Computed values

Q: What does HSE06 hybrid DFT give for copper substituting for nickel in δ-Ni2Al3 (1 in 18)?
A: The D(E) averaged from about 0.4 eV below to about 0.4 eV above E_F is 0.206 states/eV per atom.